Calculated properties

orthorhombic PdAu₃In in Cmcm by r²SCAN -> E_f -0.25 eV/atom
K2Cu2SiC3 in I4mm by PET-OMAD-S (machine-learned potential) -> E_f 0.58 eV/atom
monoclinic W₂MoS₄Te₂ in Cm, two-dimensional (2D) nanosheet, 1 layer by DFT-LDA (remark: doubtful: it includes the strain energy of another functional's geometry) -> E_f -0.67 eV/atom
Pt2SnBi in P-6m2 by SevenNet-l3i5 (machine-learned potential) -> E_f -0.41 eV/atom